DFT results

Q: What does DFT-PBEsol give for Na4MgSi2Se6 in C2 (uniaxial [100] strain of -1%)?
A: The volume per atom is 23.1 Å³/atom.

Q: What does DFT-r2SCAN give for Ca5In4Al in P4/mmm?
A: The formation energy from the elements is -0.50 eV/atom.

Task: estimate the DFT-HSE06 result for FeNi3 in I4/mmm.
Answer: formation energy from the elements -0.20 eV/atom

Task: estimate the DFT-r2SCAN result for phi-AgIn2 in I4/mcm.
Answer: unit-cell parameter a 6.895 Å, c-axis lattice parameter 5.657 Å, crystallographic density D_x 8.336 g/cm3 and average nearest-neighbor distance 2.921 Å
Experiment gives it a = 6.869, c = 5.604 Å (tetragonal).

Task: estimate the PET-OMat-S (machine-learned potential) result for LaMn2Sn2N in Cmmm.
Answer: volume per atom 18.8 Å³/atom

Task: estimate the DFT-r2SCAN result for Mo2AlN in P63/mmc (biaxially strained by +1% in the (11-20) plane).
Answer: volume per atom 12.9 Å³/atom

Q: What does r2SCAN+rVV10 give for CrSCl in Pmmn?
A: The max. atomic spin moment m_s is 3.039 μ_B.

Task: estimate the DFT-r2SCAN result for MoOs3 in Pmmn (biaxially strained by +0.75% in the (100) plane).
Answer: longest Mo bond length in the first coordination shell 2.795 Å and relative change in the (100) interplanar spacing -0.471 %